Within r²SCAN + T-matrix and Boltzmann transport, La incorporated on the C sublattice (LaC) in zincblende silicon carbide (charge +3, La relaxed off the site, no free-carrier scattering, 1e20 defects/cm³) (remark: this method missed its lab check on dopants that give free carriers; the defect's scattering is probably a little low) is found to have a mean defect scattering rate of 2 THz phonons of 4.5 ns⁻¹, a mean defect scattering rate of 3 THz phonons of 680 ns⁻¹, a mean defect scattering rate of 4 THz phonons of 330 ns⁻¹, a mean defect scattering rate of 6 THz phonons of 110 ns⁻¹, a mean defect scattering rate of 8 THz phonons of 210 ns⁻¹ and a mean defect scattering rate of 12 THz phonons of 210 ns⁻¹.